First-principles data

Task: estimate the DFT (PBEsol) result for Ru/Rh(2 ML)/Ru(0001) with the overlayer pseudomorphic, single adatom (remark: functionals disagree on its spin; the added element's arrangement is assumed).
Answer: d_TS(ad–Rh), shortest, lowest-barrier hop 2.31 Å, adatom z coordinate at the saddle point of the easiest hop, with the clean surface's topmost atom at z = 0 1.73 Å, net atomic charge from Bader analysis at the saddle of the easiest hop 0.20 e and unsigned Hirshfeld spin moment of the adatom in the transition state for the easiest hop 1.50 Bohr magnetons

Q: What does DFT (PBEsol) give for an individual Ru atom on the (110) surface of Rh (remark: functionals disagree on its spin)?
A: The d_min(adatom–Rh) at the lowest-energy adsorption site is 2.47 Å, the height above the topmost atom of the clean surface at the most stable adsorption site is 1.19 Å, the net atomic charge from Bader analysis at the most stable site is 0.10 e and the adatom local spin magnetic moment, magnitude, by Hirshfeld analysis at the energetically most favorable site is 0.84 Bohr magnetons.